With SCAN+rVV10, we obtain for CePtPO (space group P4/nmm) a N(E) within ~0.2 eV of E_F of 1.114 states/eV per atom. Calculations on PtCoGeSi (space group Pm) with DFT (PBEsol) yield a N(E) within ~0.2 eV of E_F of 0.254 states/eV per atom. Calculations on Fe6 Ga1 Tl1 (space group P4/mmm) (-1.5% (001) biaxial strain) with r2SCAN meta-GGA yield a N(E) within ~0.2 eV of E_F of 0.535 states/eV per atom, an electron spin polarization in an energy window around E_F of -34.70 %, a largest on-site spin moment of 2.701 μ_B, an orbital magnetic moment μ_L of the most magnetic species of 0.058 μ_B, a ΔE vs. the undeformed cell of 2.749 meV atom⁻¹ and a mean biaxial stress (tension positive) of -2.191 GPa. Calculations on Hf3Zr3N2 (space group R32) (at 9 GPa) with r2SCAN meta-GGA yield a N(E) within ~0.2 eV of E_F of 0.691 states/eV per atom. With vdW-DF2, we obtain for Ge2 La1 Pt2 Zr1 (space group P-3m1) a N(E) within ~0.2 eV of E_F of 0.580 states/eV per atom. With r2SCAN meta-GGA, we obtain for Al1 Fe1 U1 (space group P-62m) (remark: doubtful) a N(E) within ~0.2 eV of E_F of 1.246 states/eV per atom, an electron spin polarization in an energy window around E_F of 47.19 % and a largest on-site spin moment of 2.301 μ_B. With r2SCAN meta-GGA, we obtain for B2 C1 Pt2 Y1 (space group I4/mmm) a N(E) within ~0.2 eV of E_F of 0.337 states/eV per atom. With r²SCAN+SOC, we obtain for C2 In1 Sc4 Sn1 (space group P-6m2) a N(E) within ~0.2 eV of E_F of 0.310 states/eV per atom. Calculations on Ag3Cu2NiSn2 (space group R3m) with rSCAN yield a N(E) within ~0.2 eV of E_F of 0.318 states/eV per atom. With MVS, we obtain for NiPd5Cd2 (space group I4/mmm) a N(E) within ~0.2 eV of E_F of 0.883 states/eV per atom, an electron spin polarization in an energy window around E_F of -51.74 % and a largest on-site spin moment of 0.841 μ_B. With LDA (VWN), we obtain for diamond cubic Sn a N(E) within ~0.2 eV of E_F of 0.088 states/eV per atom. Experimentally, Mn2 N1 (orthorhombic, Pbcn) has an ordered moment of 1.6 μB (for Mn, 120 K). Calculations on Mn2 N1 (space group P-31m) (moments aligned ↑↑↓) with r2SCAN meta-GGA yield a N(E) within ~0.2 eV of E_F of 0.531 states/eV per atom, an electron spin polarization in an energy window around E_F of 6.78 % and a largest on-site spin moment of 2.971 μ_B. With TM, we obtain for Fe4 V5 W1 (space group P4/mmm) (remark: doubtful) a N(E) within ~0.2 eV of E_F of 1.023 states/eV per atom and an electron spin polarization in an energy window around E_F of 48.79 %. Calculations on a 2D slab of Mo1 S2 Se2 Ta1 (uniaxially strained by +2% along a shortest lattice vector) with r²SCAN+rVV10 yield a N(E) within ~0.2 eV of E_F of 0.427 states/eV per atom. Calculations on O1 Ti6 (space group P-31m) (-1% strain applied along the [0001] axis) with r2SCAN meta-GGA yield a N(E) within ~0.2 eV of E_F of 0.668 states/eV per atom, a ΔE vs. the undeformed cell of 1.062 meV atom⁻¹ and a uniaxial stress (+ tensile, − compressive) of -2.423 GPa. With DFT (PBEsol), we obtain for Al3 Rh5 (space group Cmmm) (-1% (010) biaxial strain) a N(E) within ~0.2 eV of E_F of 0.608 states/eV per atom, a ΔE vs. the undeformed cell of 3.153 meV atom⁻¹ and a mean biaxial stress (tension positive) of -3.916 GPa.